We ran HSE on a hafnium substitutional on magnesium in MgZn7Se8 (F-43m, cubic) (alloy with an ordered atomic arrangement) and found that its emission linewidth at room temperature for hole capture by the +1 charge state is 0.31 eV.

When interstitial Ta in Al4Sb3As (P-43m) (an ordered alloy) is calculated with DD-RSH-CAM (remark: a lower state may be missing; this method missed its lab check on levels), the emission linewidth at room temperature for hole capture by the +1 charge state is 0.19 eV.

When a rhodium substitutional on lanthanum in rhombohedral LAO is calculated with HSE, the full width at half maximum of the emission band at room temperature for electron capture at charge 0 is 0.83 eV.

When a beryllium substitutional on silicon in zircon-type hafnium silicate is calculated with HSE, the full width at half maximum of the emission band at room temperature for electron capture at charge -1 is 0.79 eV.

When the iron interstitial in InAl3P4 (P-43m, cubic) (alloy with an ordered atomic arrangement) is calculated with DD-RSH-CAM (remark: a lower state may be missing; this method missed its lab check on levels), the emission linewidth at room temperature for hole capture by the +1 charge state is 0.31 eV.

We ran HSE on Ce on Ga's site in GaAl7N8 (Cm) (an ordered alloy) (remark: not checked against measurements) and found that its full width at half maximum of the emission band at room temperature for electron capture at charge +1 is 0.63 eV.

When a molybdenum substitutional on gallium in Ga7AlAs8 (F-43m, cubic) (ordered-alloy cell, site 4a, As coordination number 4, mean interatomic distance to these As atoms 2.46 Å) is calculated with DD-RSH-CAM, the emission linewidth at room temperature for hole capture by the 0 charge state is 0.24 eV.

When a cadmium substitutional on aluminum in Al2SbAs (P-4m2, tetragonal) (alloy with an ordered atomic arrangement) is calculated with HSE (remark: not converged with the cell's size; not checked against measurements), the full width at half maximum of the emission band at room temperature for electron capture at charge 0 is 0.26 eV.

When a potassium substitutional on dysprosium in dysprosia (Dy2O3) (Ia-3, cubic) (lattice site of multiplicity 8 and Wyckoff letter a, bonded to 6 O, bond lengths averaging 2.28 Å) is calculated with DD-RSH-CAM (remark: a charge may not be stable), the full width at half maximum of the emission band at room temperature for electron capture at charge -1 is 0.69 eV.